Ti3In (space group I4/mmm), uniaxial [001] strain of +2%, laterally clamped by rSCAN → DOS near E_F (about ±0.2 eV) 0.831 states/eV per atom, Fermi velocity averaged over the Fermi surface 2.694 10⁵ m/s
Na2CdSTe (space group P3m1), applied [1-100]–[0001] shear of +1.12% by HSE06 hybrid DFT (remark: without LO-TO splitting) → highest Γ-point phonon frequency 249 cm^-1
TaIrCoAl (space group P4mm) by r2SCAN meta-GGA → ρ_0λ within the basal plane 8.975 10⁻¹⁶ Ω m², out-of-plane (c-axis) ρλ product 9.629 10⁻¹⁶ Ω m²
M'-type GdTaO4 by r2SCAN0 → maximum atom-resolved spin moment 6.960 μB
SnC (space group P3m1), under biaxial strain of +0.8% in the (0001) plane by DFT (PBEsol) → lowest zone-center optical phonon frequency (negative if imaginary) 36.78 cm^-1
RbCd3ZnPAs2 (space group Pmm2) by HSE06 hybrid DFT → volume per atom 25.8 Å^3/atom
SrRuGa3 (space group I4mm) by DFT (PBEsol) → bulk modulus 69 GPa
LaRhGe3 (space group I4mm) by HSE06 hybrid DFT → volume per atom 19.6 Å^3/atom
PtZn2In (space group I-4m2) by AM05 → DOS near E_F (about ±0.2 eV) 0.162 states/eV per atom, Fermi velocity averaged over the Fermi surface 11.70 10⁵ m/s
wurtzite-kesterite Ag2ZnSnS4 by PET-MAD-S 1.6 (machine-learned potential) → volume per atom 23.1 Å^3/atom
SrHfO3 (space group Cmcm), under biaxial strain of +3% in the (010) plane by MACE-MPA-0 (machine-learned potential) → volume per atom 14.5 Å^3/atom
LaAlSeS (space group Pm) by DFT-LDA → lowest zone-center optical phonon frequency (negative if imaginary) 116.3 cm^-1
La3YS4 (space group Cmmm) by r2SCAN meta-GGA → electrical resistivity at 300 K 23.3 μΩ cm
FrGaO2 (space group I-42d) by HSE06 hybrid DFT → calculated E_g 4.52 eV
Cs3AgO2 (space group Ibam) by MACE-MPA-0 (machine-learned potential) → ΔH_f -0.92 eV per atom
CsSrH2F (space group P4/mmm) by r2SCAN+D3(BJ)-ATM (remark: doubtful) → direction-averaged hole mass m_h (harmonic mean) 0.760 m₀
GeGaAsSe (space group P3m1), at the lattice parameters of GeGaAsS by r2SCAN+D3(BJ) → calculated smallest valence-to-conduction band gap at the same k-point 1.093 eV
Cs2ZnCl2Br2 (space group I4/mmm), at the lattice parameters of Cs2CdCl2Br2 by DFT-LDA → calculated smallest valence-to-conduction band gap at the same k-point 3.015 eV
3R-MoSSe, +1.5% biaxial strain in (0001), no Poisson relaxation by GFN1-xTB (tight binding) (remark: doubtful: it relaxed to a cell whose proportions differ from the given one's by over 8%) → strain energy per atom 4.519 meV/atom, average in-plane normal stress (+ tensile, − compressive) 2.479 GPa
Cs2AgRhCl6 (space group P-3m1), -2% biaxial strain in the (10-10) plane by DFT (PBEsol) → calculated E_g 1.30 eV
Mg3HgTe4 (space group P-43m), at 2 GPa by rMGGAC → calculated E_g 2.37 eV
Cs3Au2Br (space group Immm) by r2SCAN meta-GGA (remark: without LO-TO splitting) → highest Γ-point phonon frequency 77 cm^-1
MgAs2 (space group I4122) by DFT (PBEsol) → isotropic shear modulus μ (Hill approximation) 16.28 GPa, E_VRH 43.15 GPa, c11 46.33 GPa, c12 37.39 GPa, c13 31.42 GPa, c33 86.12 GPa
Zr2AlC (space group P63/mmc), on the lattice of Ta2AlC by HISS+SOC → calculated E_g 0.00 eV
L10 MnAl, uniaxial strain ∥ [100]: +1% by BEEF-vdW → lowest zone-center optical phonon frequency (negative if imaginary) 283.9 cm^-1
ordered GaP0.6As0.4 (space group I-4m2) by r2SCAN meta-GGA → volume per atom 21.2 Å^3/atom
Y5ScWO12 (space group P1) by HSE06 hybrid DFT → density 5.763 g cm⁻³, average nearest-neighbor distance ⟨d_NN⟩ 2.052 Å, cell parameter a 6.281 Å, lattice constant b 6.411 Å, unit cell dimension c 6.446 Å, average nearest-neighbor distance around Sc (CN = 6) 2.178 Å
Ba2AgCuTe2F2 (space group P-4m2) by mTASK → calculated E_g 2.37 eV
YInGe2O7 (space group C2), under biaxial strain of +2% in the (001) plane by r2SCAN meta-GGA → lowest zone-center optical phonon frequency (negative if imaginary) 96.53 cm^-1, ε_∞ (isotropic average) 3.459, n_avg (long-wavelength limit, mean over directions) 1.860
Cs2Li4AsSb (space group Pmm2) by PBEsol+D3 → ΔH_f -0.59 eV per atom
SbAlF6 (space group R-3) by vdW-DF2 → calculated smallest valence-to-conduction band gap at the same k-point 4.615 eV
Mg2Au4Se3S5 (space group P1) by DFT (PBEsol) → conduction-band effective mass 0.77 m₀